{"compound": "Zn₆SeSTe₄", "space_group": "C2, monoclinic", "method": "PET-MAD-S 1.6 (machine-learned potential)", "B0 [GPa]": 52}
{"compound": "zinc silicate", "space_group": "Pbam, orthorhombic", "method": "DFT-PBEsol", "B0 [GPa]": 185}
{"compound": "TiTaSi₂", "space_group": "P6̄m2, hexagonal", "method": "DFT-PBEsol", "B0 [GPa]": 170}
{"compound": "CoAgAl", "space_group": "P3m1", "method": "MACE-MPA-0 (machine-learned potential)", "B0 [GPa]": 110}
{"compound": "MnFeCo₂", "space_group": "P4mm, tetragonal", "method": "MEAM (force field)", "B0 [GPa]": 180}
{"compound": "HfGe₂SiO₈", "space_group": "Cmmm, orthorhombic", "method": "DFT-PBEsol", "B0 [GPa]": 236}
{"compound": "Hf₃Zr₃CN₅", "space_group": "P31m, trigonal", "method": "PET-MAD-S 1.6 (machine-learned potential)", "B0 [GPa]": 240}
{"compound": "Hf2Zr2CN3", "space_group": "P-3m1", "method": "MACE-MPA-0 (machine-learned potential)", "B0 [GPa]": 248}